When Hg<sub>4</sub>SiGe<sub>3</sub>Te<sub>4</sub> in P3m1 is calculated with DFT-HSE06, the V/N is 28.9 A^3/atom.

When rocksaline MgMoN<sub>2</sub> (+0.8% uniaxial strain parallel to [11-20]) is calculated with PET-OMat-S+D3(BJ) (machine-learned potential), the E<sub>strain</sub> is 0.908 meV atom⁻¹ and the σ (uniaxial, tension positive) is 3.974 GPa.

When Cu<sub>2</sub>HgSiSTe<sub>2</sub>Se in Cm (shear strain of +1.2% between the [001] and [010] directions) is calculated with DFT-r2SCAN (remark: without LO-TO splitting), the ω<sub>max</sub>(Γ) is 470 cm^-1.

We ran DFT-r2SCAN on TaNi<sub>4</sub>Al<sub>5</sub> in P4/mmm and found that its intrinsic resistivity at 300 K is 12.6 μΩ·cm.

When cobalt metavanadate in C2/m is calculated with DFT-PBEsol, the formation energy per atom is -2.00 eV atom⁻¹.

When GaAl4As3Sb2 in R3m is calculated with PET-OMAD-S (machine-learned potential), the Hill shear modulus is 32.31 GPa, the E<sub>Hill</sub> is 81.91 GPa, the elastic tensor component C<sub>11</sub> is 106.1 GPa, the elastic tensor component C<sub>12</sub> is 36.59 GPa, the elastic tensor component C<sub>13</sub> is 31.96 GPa and the elastic tensor component C<sub>33</sub> is 115.8 GPa.

We ran SG4 on ScPdNi<sub>4</sub> in F-43m and found that its near-Fermi-level density of states (DOS, window half-width ≈ 0.2 eV) is 1.161 states/eV per atom, its Hill shear modulus is 89.04 GPa, its E<sub>Hill</sub> is 230.4 GPa, its elastic tensor component C<sub>11</sub> is 293.9 GPa, its elastic tensor component C<sub>12</sub> is 132.0 GPa and its elastic tensor component C<sub>44</sub> is 94.85 GPa.

When Ta5Co in P2/m is calculated with DFT-HSE06, the V/N is 17.0 A^3/atom.

When CdInAlTe<sub>4</sub> in I-4 is calculated with DFT-PBEsol (remark: doubtful), the relative permittivity ε<sub>r</sub> (electronic contribution, averaged over directions) is 9.268, the lattice thermal conductivity (κ<sub>xx</sub> + κ<sub>yy</sub> + κ<sub>zz</sub>)/3 at room temperature is 2.564 W/m·K, the phonon thermal conductivity κ<sub>ph</sub> in the plane normal to c at room temperature is 2.333 W/m·K, the lattice thermal conductivity κ<sub>L</sub> along c at room temperature is 3.027 W/m·K, the average lattice thermal conductivity of the isotopically pure crystal at room temperature is 2.596 W/m·K and the n<sub>∞</sub> (orientational average) is 3.044.

We ran PET-OMat-S (machine-learned potential) on V<sub>4</sub>Pd in Fmmm and found that its B<sub>0</sub> is 176 GPa.

When CsTlAg<sub>2</sub>Br<sub>3</sub>Cl in P1 is calculated with r2SCAN+SOC, the hole conductivity effective mass (directional harmonic mean) is 0.899 m₀.

We ran DFT-r2SCAN on AuSb in P6<sub>3</sub>/mmc and found that its mean free path of electrons at room temperature is 5.978 nm.